DFT results

r2SCAN predicts that TlGaSnSe₄ (I222) has an average volume per atom of 31 Å3/atom.

r2SCAN+rVV10 predicts that SrCu3O4 (P4/mmm) has an incompressibility of 104 GPa.